Calculated properties

## amorphous InGaZnO4 cooled from the melt at 270 K/ps, O atom (bonded to 1 In and 2 Zn; 3.47 Å from the defect) at an O vacancy holding one H (charge +1; as H on metal; the missing O was bonded to 1 In, 1 Ga and 2 Zn; nearest metals Ga at 1.9 Å, Zn at 2.4 Å, Zn at 2.5 Å, In at 2.8 Å and Ga at 3.3 Å)
HSE06 on r²SCAN geometries results
remark: such values missed their lab check; a learned potential made the glass
C_Q(¹⁷O): 5.23 MHz